Simulation summary

| crystal | case | method | remark | result |
|---|---|---|---|---|
| the aqueous cleavage of the Si-O bond of Si(OH)-O at a corner of the prism Si6O9, on the edge between its two triangles, whose other corners bear H (a cluster model of SiO2) by F⁻ | 3 further explicit waters, etchant at 1 mol/L, associative path | r²SCAN-D4/SMD//B3LYP-D4 | this method missed its lab check | largest free energy barrier at 25 °C measured from the reactants or any preceding minimum 51.1 kJ mol⁻¹; log10(k_Eyring/s⁻¹) per bond at 25 °C with 1 mol/L etchant 3.8 |
| Al(CH3CH(CH2)CH3) adsorbed on Al/Ir-terminated IrAl(110) | - | rev-vdW-DF2 | - | nearest-neighbour Al_ads–Ir_surf distance 2.47 Å; shortest bond from adsorbate Al to surface Al 2.91 Å; Al–C bond length in the adsorbate 1.97 Å; max. C-C bond length (adsorbate) 1.54 Å |